Calculated properties

## rhombohedral ScHf₃TaC₅ (R3̄m)
r²SCAN results
E_form: -0.89 eV/atom

## orthorhombic KBaO(OH) (Cmcm)
r2SCAN+rVV10 results
mass per unit volume: 4.14 g/cm3
energy relative to the most stable decomposition products: 22 meV/atom
cohesive energy (E_coh): 4.24 eV/atom

## PdSbO4 (Cmmm)
r²SCAN results
magnetization M: 0.00 μB per atom

## orthorhombic KTlGaAlSe₄ (I222)
HSE results
magnetization M: 0.00 μB per atom

## cubic Ba₄W₃S₇ (Fm3̄m), neutral S-site vacancy (V_S)
r²SCAN results
M_tot(with vacancy) − M_tot(pristine): 0.00 μ_B

## rhombohedral InSiS (R3̄m)
HSE results
theoretical energy gap: 1.61 eV

## LiAl7As6S2 (Pmc21)
r2SCAN+rVV10 results
E_form: -0.80 eV/atom

## rhombohedral Ti₁₁Ta₃Mo₆Pt₂Au₆C₁₆ (R3̄m)
a learned potential, on a structure that the potential relaxed and DFT didn't results
equilibrium volume V0 from ML force field relaxation only (no DFT relaxation): 12.00 Å³/atom
MLIP formation energy (MLIP-relaxed structure, no DFT relaxation): -0.573 eV/atom
machine-learned force field energy above the hull of competing phases (MLFF-optimised geometry, not optimised by DFT): 74 meV/atom

## orthorhombic CuInZrS₃ (Cmcm)
r2SCANh results
theoretical minimum direct energy gap: 1.24 eV
theoretical fundamental gap including spin–orbit effects: 1.24 eV
mass per unit volume: 4.78 g/cm3

## trigonal CsCo₄₃Ni₂ (P3̄1m)
r²SCAN results
remark: the magnetic order is undecided
magnetization M: 1.74 μB per atom

## arsenopyrite-type RuSbS
DD-RSH-CAM with spin-orbit coupling results
theoretical energy gap: 1.28 eV

## monoclinic Os₃As₂S₄ (P2₁/c)
r2SCANh results
average volume per atom: 16.1 Å³/atom